CaPdBi(100) surface [Pnma, orthorhombic], 11.1 Å slab by DFT-HSE06 (remark: doubtful: the cells may differ in a second way, such as a distortion that only some of them made, so their differences needn't come from the stated change) => work function 3.91 eV
CaY3(11-20) surface [P-6m2, hexagonal], 5.4 Å slab by DFT-HSE06 => work function 2.88 eV
MgLaPd2Ge2(10-10) surface [P-3m1, trigonal], 7.5 Å slab by DFT-r2SCAN => work function 4.51 eV
Sr3InAlSi2(010) surface [Imm2, orthorhombic], 4.8 Å slab by DFT (LDA) => work function 1.18 eV
TiTa2NbMo4(11-20) surface [R-3m, rhombohedral], 6.8 Å slab by r2SCAN+SOC => work function 4.70 eV
rhombohedral BaBiO3(10-10) surface, 5.3 Å slab by DFT-r2SCAN => work function 4.85 eV
Hf2CN(100) surface [P4/nmm, tetragonal], 6.4 Å slab by r2SCAN+SOC => work function 3.23 eV
Nb4Pt(100) surface [C2/m, monoclinic], 13.2 Å slab by DFT-r2SCAN => work function 3.59 eV
InSn2, film, in (001) orientation,, ≈7 Å thick, Sn → Sb substitution at the outermost Sn sites by PBEsol+SOC => work function 4.53 eV
MgSc2Zn(110) surface [P4mm, tetragonal], 8.9 Å slab by DFT-PBEsol => work function 3.33 eV
Y2Ni2Ga(100) surface [Immm, orthorhombic], 6.2 Å slab by DFT-PBEsol => work function 3.51 eV
CrCoB(110) surface [Fmmm, orthorhombic], 5.3 Å slab by DFT-PBEsol => work function 4.48 eV
PtAg8 [I4/mmm], (001) surface, 6.0 Å film by r2SCAN+SOC => work function 4.38 eV
Ti3AgS6(11-20) surface [R-3, rhombohedral], 5.8 Å slab by DFT-r2SCAN => work function 5.05 eV
CoNiCu2(11-20) surface [P-6m2, hexagonal], 7.4 Å slab by DFT-HSE06 (remark: doubtful) => work function 4.19 eV
CaPd4In2 [P42/mnm], (100) surface, 7.8 Å film by optB88-vdW => work function 4.04 eV